Calculated properties

NH3 on the Al/Ir-terminated (110) surface of IrAl
functional: r2SCAN+rVV10//rev-vdW-DF2
remark: the same calculation in rev-vdW-DF2 missed its lab check
adsorption energy (negative if bound): -1.10 eV

amorphous InGaZnO4, O vacancy (charge +1; the missing O was bonded to 2 Ga and 1 Zn; nearest metals Ga at 2.3 Å, Zn at 2.7 Å, Ga at 3.2 Å, Ga at 3.3 Å and Zn at 3.5 Å)
functional: LAK on r2SCAN geometries
remark: not checked against measurements; a learned potential made the glass; this form is never the stable one in HSE06
standard deviation of the whole ESR pattern from In, Ga and H hyperfine splittings: 53.7 mT
standard deviation of the whole ESR pattern from In, Ga and H hyperfine splittings (without the nucleus that adds most): 3.5 mT
participation ratio of the spin (as a share of a cell of about 170 atoms): 0.048